Within DFT-r2SCAN, RhCu4Zn5 (P4/mmm) is found to have a colour CIELAB (L*) of 85, a colour CIELAB (a*) of 4, a colour CIELAB (b*) of 9 and a colour CIELAB (C*) of 10.
Within DFT-r2SCAN, La2CuZnSi2 (P-6m2) is found to have a colour CIELAB (L*) of 73, a colour CIELAB (a*) of 4, a colour CIELAB (b*) of 5 and a colour CIELAB (C*) of 6.
SrPt4Ga2Al (R-3m) was studied in DFT-r2SCAN, where its colour CIELAB (L*) equals 84, its colour CIELAB (a*) equals -2, its colour CIELAB (b*) equals 9 and its colour CIELAB (C*) equals 9.
Within DFT-r2SCAN, Zr2Ni9Sn (P4/mmm) is found to have a colour CIELAB (L*) of 83, a colour CIELAB (a*) of 3, a colour CIELAB (b*) of 6 and a colour CIELAB (C*) of 7.
Within DFT-r2SCAN, Sc3HfSi8 (Pmm2) is found to have a colour CIELAB (L*) of 78, a colour CIELAB (a*) of 1, a colour CIELAB (b*) of 5 and a colour CIELAB (C*) of 5.
Y5P4O (I4) was studied in DFT-r2SCAN, where its colour CIELAB (L*) equals 63, its colour CIELAB (a*) equals -1, its colour CIELAB (b*) equals 1 and its colour CIELAB (C*) equals 2.
Ta2V3Cr (R-3m) was studied in DFT-r2SCAN, where its colour CIELAB (L*) equals 83, its colour CIELAB (a*) equals 0.00, its colour CIELAB (b*) equals -1 and its colour CIELAB (C*) equals 1.
Within DFT-r2SCAN, Sr2Rh4Sn3 (Cmce) is found to have a colour CIELAB (L*) of 78, a colour CIELAB (a*) of 2, a colour CIELAB (b*) of 5 and a colour CIELAB (C*) of 5.
Sc3Au2Sn (Cmmm) was studied in DFT-r2SCAN, where its colour CIELAB (L*) equals 72, its colour CIELAB (a*) equals 2, its colour CIELAB (b*) equals -2 and its colour CIELAB (C*) equals 3.
Ba2MoN3 (Cmce) was studied in DFT-r2SCAN, where its colour CIELAB (L*) equals 51, its colour CIELAB (a*) equals 9, its colour CIELAB (b*) equals -6 and its colour CIELAB (C*) equals 11.
PdGa2Sn (P21/m) was studied in DFT-r2SCAN, where its colour CIELAB (L*) equals 88, its colour CIELAB (a*) equals 1, its colour CIELAB (b*) equals 1 and its colour CIELAB (C*) equals 1.
Within DFT-r2SCAN, Sc2C (P-3m1) is found to have a colour CIELAB (L*) of 64, a colour CIELAB (a*) of 2, a colour CIELAB (b*) of 5 and a colour CIELAB (C*) of 5.